Computed values

Calculations on ordered Sc₀.₅In₀.₅N (space group Cm, monoclinic) with PET-MAD-S 1.6+D3(BJ) (machine-learned potential) yield a bulk modulus B0 of 201 GPa.